cubic Rb2KFeF6; DFT (r²SCAN); band gap of the r2SCAN run from which G0W0 starts: 2.81 eV
CdNi2O3 [P-3m1, #164], start: r²SCAN; DFT (r²SCAN); band gap of the r2SCAN run from which G0W0 starts: 1.22 eV
elpasolite (NH4)2NaCrF6, start: r²SCAN; DFT (r²SCAN); band gap of the r2SCAN run from which G0W0 starts: 3.63 eV
NiCoMn2O6 [R3, #146], start: r²SCAN; DFT (r²SCAN); band gap of the r2SCAN run from which G0W0 starts: 1.02 eV
cubic perovskite AgNiF3 [Pm-3m, #221], start: r²SCAN; DFT (r²SCAN); band gap of the r2SCAN run from which G0W0 starts: 1.50 eV
FePO4 [I-4], start: r²SCAN; DFT (r²SCAN); band gap of the r2SCAN run from which G0W0 starts: 2.63 eV
MnSn(BO3)2 [R-3], start: r²SCAN; DFT (r²SCAN); band gap of the r2SCAN run from which G0W0 starts: 2.53 eV